DFT results

Compound & Symmetry & Method & d ln M/d ln V & Bulk modulus B [GPa] \\
\hline
Ba3AgAl & P21/m, monoclinic & r²SCAN & 0.78 & 16.5 \\
C36 MgNi2 & - & r²SCAN & 2.48 & 137 \\
Sr2TiRuO6 & I4/m, tetragonal & r²SCAN & 0.25 & 190 \\
Sc2MgIn & Cmcm, orthorhombic & r²SCAN & 0.92 & 63.2 \\
MnPd6Pt & Fm-3m, cubic & r²SCAN & 0.52 & 186 \\
SnMoO2 & P2/c & r²SCAN+U+rVV10 & 0.38 & 121 \\
RbV5Se8 & C2/m & r²SCAN & 0.26 & 52.3 \\
MnFeAl & I4mm, tetragonal & r²SCAN & 0.82 & 107 \\
V5Se2S2 & C2/m & r²SCAN & 1.16 & 56.0 \\
CrMnB & Fddd, orthorhombic & r²SCAN & 2.59 & 216 \\
CoCuGa2 & P4/mmm, tetragonal & r²SCAN & 1.46 & 147 \\
BaMn4O8 & I4/m, tetragonal & r²SCAN+U & 0.45 & 166 \\